Formula  System  Theory  Remark  Result
a-ZrO₂–crystalline RuTa interface, interfacial oxygen 4.5 nm⁻²  -  r²SCAN  a learned potential made the glass  metal work function after separation from the dielectric 4.970 eV; work of separation with slabs frozen at the interface geometry 3.561 J/m²
trigonal La₂O₃ (011̄1)/Ag₂BaSnSe₄ (001)  -  r²SCAN+rVV10 with HSE06 band edges  -  valence-band offset (film minus the substrate) -2.40 eV; conduction-band offset (film minus the substrate) 2.00 eV
triclinic HfZrO₄ (001) grown on Ni (110)  -  r²SCAN+rVV10  this method missed its lab check  electronic contribution to the film's out-of-plane dielectric constant 4.52
Zn (0001) contact on KNdS₂ (101̄4)  -  r²SCAN+rVV10 with HSE06 band edges  this method failed a lab check: a barrier's change between two metals on one substrate; 4f levels left out  Schottky barrier height for electrons 0.80 eV; Schottky barrier height for holes 2.27 eV
1L-ZrS₂ in contact with Bi (0001)  -  r²SCAN+rVV10 with HSE06 band edges  this method failed a lab check: a barrier's change between two contacts, against spectra  Schottky barrier height for electrons 0.247 eV; Schottky barrier height for holes 1.74 eV
AlB2-type YSi₂ (101̄0) grown on Cs₂HgO₂ (001)  -  r²SCAN+rVV10  this method failed a lab check: work of separation  work per unit area to separate the interface into two free surfaces 0.26 J/m²
PtCoO₂ (0001) grown on SnO₂ (101)  -  r²SCAN+rVV10  -  smallest cross-interface atomic separation 1.98 Å; interface dipole potential -1.81 eV
a-ZrO₂–crystalline Tc interface, interfacial oxygen 4.5 nm⁻²  -  r²SCAN  a learned potential made the glass  metal work function after separation from the dielectric 5.442 eV; work of separation with slabs frozen at the interface geometry 2.375 J/m²
junction between AlSb and Al₀.₃₁₂₅In₀.₆₈₇₅As on InAs(001)  -  HSE06 + SOC  -  conduction-band offset (second layer minus the first layer) -0.972 eV; valence-band offset (first layer minus the second layer) 0.302 eV; calculated band gap of the first layer 1.419 eV; calculated band gap of the second layer 0.749 eV
I4/mmm Pt2Si(100) on R-3m CuFeO2(01-12)  -  r²SCAN+rVV10  -  smallest cross-interface atomic separation 1.72 Å; interface dipole potential 0.35 eV
Pd₃Te₂ (021) grown on Ta₂Ni (211)  -  r²SCAN+rVV10  -  work per unit area to separate the interface into two free surfaces 3.78 J/m²; smallest cross-interface atomic separation 2.54 Å; work function difference (film minus the substrate) 0.50 eV
junction between Ga₀.₉₃₇₅Al₀.₀₆₂₅N and Ga₀.₅Al₀.₅N on ZnO(0001)  -  HSE06 + SOC  -  conduction-band offset (second layer minus the first layer) 0.484 eV; calculated band gap of the first layer 3.141 eV; calculated band gap of the second layer 3.862 eV
I4/mcm Nb5Si3(110) on Fm-3m ZrO2(110)  -  r²SCAN+rVV10 with HSE06 band edges  this method failed a lab check: a barrier's change between two metals on one substrate  Schottky barrier height for electrons 1.19 eV; Schottky barrier height for holes 3.81 eV
Im-3m Mo(110) on P-4m2 Si3Ge(112) [diamond structure (110)]  -  r²SCAN+rVV10  -  smallest cross-interface atomic separation 2.42 Å; interface dipole potential -0.08 eV
SiS₂ (010)/CuInTe₂ (001)  -  r²SCAN+rVV10 with HSE06 band edges  -  valence-band offset (film minus the substrate) -1.29 eV; conduction-band offset (film minus the substrate) 1.76 eV
TaGe2 on BP(001)  -  r²SCAN  -  interface energy E_int 1.73 J/m²
Y₆WO₁₂ (011̄2)/Cu₂ZnSiS₄ (110)  -  r²SCAN+rVV10 with HSE06 band edges  -  valence-band offset (film minus the substrate) -1.84 eV; conduction-band offset (film minus the substrate) -0.12 eV
Mg3La on c-BN(001)  -  r²SCAN  -  interface energy E_int 2.87 J/m²
CuS₂ (110) grown on ScVO₄ (101)  -  r²SCAN+rVV10  this method failed a lab check: work of separation  work per unit area to separate the interface into two free surfaces 0.44 J/m²
Rh₂P contact to H-terminated diamond (111)  -  r²SCAN  -  interface energy E_int 0.37 J/m²
a-Al₂O₃–largely disordered Pb₃Al interface, interfacial oxygen 4.5 nm⁻²  -  r²SCAN with HSE06 band edges  a learned potential made the glass; doubtful  Schottky barrier height for holes 3.751 eV
a-Al₂O₃–BaLu interface  -  r²SCAN  a learned potential made the glass  metal work function after separation from the dielectric 2.383 eV; work of separation with slabs frozen at the interface geometry 2.715 J/m²
TmMg (100) contact on Nd₂O₂Te (102)  -  r²SCAN+rVV10 with HSE06 band edges  this method failed a lab check: a barrier's change between two metals on one substrate; 4f levels left out  Schottky barrier height for electrons 0.14 eV; Schottky barrier height for holes 2.03 eV
a-HfSiO₄–crystalline Os interface, interfacial oxygen 7 nm⁻²  -  r²SCAN  a learned potential made the glass  metal work function after separation from the dielectric 5.999 eV; work of separation with slabs frozen at the interface geometry 0.595 J/m²
bilayer Nb₂CS₂  -  r²SCAN+rVV10  this method failed a lab check: work of separation  energy per unit area required to separate the layers 0.381 J/m²
YbHg (110) grown on MgB₂ (101̄1)  -  r²SCAN+rVV10  -  work per unit area to separate the interface into two free surfaces 1.95 J/m²; smallest cross-interface atomic separation 2.51 Å; work function difference (film minus the substrate) -0.16 eV
YGe contact to SiGe (001)  -  r²SCAN with HSE06 band edges  -  Schottky barrier height for electrons 0.62 eV; Schottky barrier height for holes 0.41 eV
BaAg₅ (101̄0) grown on GaSb (110)  -  r²SCAN+rVV10  -  smallest cross-interface atomic separation 2.84 Å; interface dipole potential -1.70 eV
Al0.4375Ga0.5625N/In0.3125Al0.25Ga0.4375N on GaN(10−10)  -  HSE06 + SOC  this method failed a lab check: barrier for holes  valence-band offset (first layer minus the second layer) -0.317 eV
P63/mmc Er(0001) on I-42d AgInSe2(101)  -  r²SCAN+rVV10  this method failed a lab check: work of separation  work per unit area to separate the interface into two free surfaces 3.09 J/m²
Fm-3m Co2MnGa(110) on Cmcm ScGe(010)  -  r²SCAN+rVV10  -  work per unit area to separate the interface into two free surfaces 2.54 J/m²; smallest cross-interface atomic separation 2.39 Å; work function difference (film minus the substrate) 1.94 eV
La impurity on the Ni site at the interface between NiSi₀.₅Ge₀.₅(010) and Si₀.₅Ge₀.₅(001)  1.62×10¹⁴ per cm²  r²SCAN  another sort of site lies lower; a nearly equal site gives another shift; an idealized interface; this method failed its lab check  ΔE_seg (NiSi₀.₅Ge₀.₅ bulk → interface) -2.21 eV; n-SBH shift relative to the undoped interface 0.01 eV